With r²SCAN+D4, we obtain for ZnAl (R-3m, rhombohedral) an E_form of 0.02 eV per atom.
Calculations on Cu3Zn2Al (Cmmm, orthorhombic) with r²SCAN yield an E_form of -0.16 eV per atom.
Calculations on ordered Sr0.5Ca0.5Zn (Pmc2_1, orthorhombic) with r²SCAN yield an E_form of -0.22 eV per atom.
Calculations on ZnIrF6 (R-3) with r²SCAN yield an E_form of -2.01 eV per atom.